Calculated properties

SnZnSe2 in R3m, sheet, 2 layers
functional: PBE+D3(BJ)
theoretical band gap: 0.56 eV

orthorhombic W2MoSi6(001) surface in #21, film 6.6 angstroms in thickness
functional: PET-MAD-S 1.6 (machine-learned potential)
surface energy: 2.05 J/m²

rhombohedral ordered Si0.3Ge0.7 in #160, neutral vacancy on the Si sublattice (VSi) (site 3 of 3), supercell of 40 atoms, under silicon-rich conditions
functional: GGA-PBEsol
remark: doubtful
defect formation energy: 2.02 eV

orthorhombic Cs2HgGeCl6 in #38, neutral vacancy on the Cs sublattice (VCs), 30-atom host supercell, chemical potentials taken from the elemental phases
functional: PET-OMAD-S (machine-learned potential)
defect formation energy: 4.01 eV

tetragonal Sr2FeO3Cl(100) surface in #129, film 9.7 angstroms in thickness
functional: r²SCAN
remark: not the ground state
net moment: 0.67 μB per atom

PdSe2 in Pbca, neutral Se vacancy, 24-atom cell
functional: rev-vdW-DF2
density of states within about 0.4 eV of the Fermi level: 0.593 states/eV per atom

orthorhombic VWGe2Si2 in #38, neutral Si-on-W antisite (Si_W), calculated in a cell of 36 atoms
functional: r²SCAN
mean outward shift of the defect site's first shell of neighbours: 0.041 Å
largest shift of a host atom: 0.057 Å

Bi2Sb2SeTe5, two-dimensional crystal
functional: GGA-PBE
remark: doubtful
ionization potential: 4.98 eV